DFT results

* clean copper (111) surface, reaction HfCp2Cl2 → Hf(C5H5)2Cl* + Cl* (HfCp2Cl2 = dichlorobis(cyclopentadienyl)hafnium) at a full inhibitor layer of butanethiol (bound by BuSH → C4H9S* + ½ H2; 6.1 per nm²), less one molecule per cell,, 1.48 nm² periodic slab, gas held at 10 Pa: transition-state theory on r²SCAN+rVV10 (remark: not checked against measurements; a product has no bond to the surface, and might desorb; a surface atom is drawn up, over an unknown barrier; an unconfirmed saddle; its electronic state is in doubt; the inhibitors move aside, over an unknown barrier; with estimated vibrations) log10 of the reverse rate constant in s⁻¹ (250 °C) 4.7